RbKCdO₂ in I4mm by DFT-PBEsol -> heat of formation -1.12 eV per atom